- bare Cu(111), surface Cu atom (bonded to 9 Cu, and to C of the adsorbate; 0.1 Å above the adsorbate-free surface's top heavy atom; one of 3 alike) beside the adsorbed product of the step Mo(CO)6 → Mo(CO)5* + CO*, coverage 1.14 per nm²: RPBE ΔSCF on r2SCAN+rVV10 geometries (remark: its lab check passed, but had no case like this; the product may have lower forms) binding energy Eb of the copper 2p3/2 level with respect to the Fermi energy after calibration to one experimental line 933.00 eV, Cu 2p3/2 binding energy shift relative to the substrate peak 0.19 eV